Task: estimate the DD-PBE0 on HSE06 geometries result for Tc incorporated on the Mg sublattice in MgO (charge 0, spin 1/2, about D4h symmetry, nucleus: Mg with 6 O at 2.09 to 2.12 Å, 2.99 Å from the atom with the most spin, mean of 4 alike) (remark: the isotropic part lacks core polarization).
Answer: ²⁵Mg isotropic hyperfine coupling constant -0.06 MHz and b(²⁵Mg) = (A∥ − a)/2 -0.15 MHz